Simulation summary

1. interstitial O atom in a symmetric W(110)/amorphous HfO2/W(110) structure, electrode side of interface 1, 3.4 Å from the interface, 8.8×10¹³ /cm²: HSE06 (remark: one site in one model) Bader partial charge of O -1.38 e
2. N site occupied by O in a stack of amorphous SiO2 between two TaN(001) contacts with an extra 4.0 O per nm², electrode surface layer at interface 1, local coordination 5×Ta, areal concentration 8.0×10¹³ cm⁻²: LAK (remark: one site in one model) Bader partial charge of O -1.43 e
3. O-for-N substitution in a monoclinic HfO2(010) stack with TiN(001) electrodes on both sides, within the electrode, d = 4.2 Å from interface 2, site with 6 Ti bonds, 9.4×10¹³ cm^-2: HSE06 (remark: one site in one model) Bader partial charge of O -1.49 e
4. 3C-SiC [F-43m], interstitial O: r2SCAN Bader charge on O for defect charge state q = 0 -1.49 e
5. substitutional O on the N site in the TaN(001)/m-HfO2(001)/TaN(001) metal–insulator–metal stack, electrode surface layer at interface 1, local coordination 5×Ta, areal concentration 7.5×10¹³ cm⁻²: r2SCAN (remark: one site in one model; unstable Bader basins) Bader partial charge of O -1.37 e
6. alpha-CaF2, O_i defect: r2SCAN Bader charge on O for defect charge state q = +1 -0.02 e, Bader charge on O for defect charge state q = 0 -0.21 e
7. O_i in a stack of amorphous SiO2 between Mo(110) electrodes at 1.8 excess O per square nanometre, electrode side of interface 1, 3.3 Å from the interface, 8.9×10¹³ /cm²: LAK (remark: one site in one model) Bader partial charge of O -1.32 e
8. O on N's site in a stack of orthorhombic Hf0.5Zr0.5O2 between TiN(111) electrodes, 1.2 Å inside the electrode from interface 1, at a site bonded to 6 Ti, 6.3×10¹³ per cm²: LAK (remark: one site in one model) Bader partial charge of O -1.49 e